crystal, symmetry, case, theory, remark, result
ScPt2Zn, P4/mmm, -, vdW-DF-cx, -, volume 15.7 Å³/atom
CSe2, Pbcn, -, HSE06+D3, -, volume 34.0 Å³/atom
Zr2Al3Ni, R-3m, -, hybrid DFT (HSE06), -, volume 16.5 Å³/atom
SrVF6, C2/m, keeping the SrMoF6 lattice, DFT (r2SCAN), -, net magnetic moment 0.12 μB/atom
LaCoIn4, Cmcm, -, SG4, -, density of states within about 0.4 eV of the Fermi level 0.525 states/eV per atom
Pb2CdSnTe4, P4mm, "P4mm ordering, 29% unlike pairs", DFT (LDA), doubtful, density of states within about 0.4 eV of the Fermi level 0.225 states/eV per atom
TiTaCu5Pt, Pmm2, -3.6% (001) biaxial strain, EAM (force field), -, "energy relative to the unstrained cell 20.92 meV/atom; mean in-plane stress, positive in tension -7.242 GPa"
Ni3Ag, Pmm2, -, WC, doubtful: it includes the strain energy of another functional's geometry, formation energy 0.28 eV/atom